crystal & space group & case & method & theoretical band gap [eV] \\
\hline
Sc3GaAl2N6 & Cm & +1.6% uniaxial strain along [001], other dimensions held & HSE06 & 3.48 \\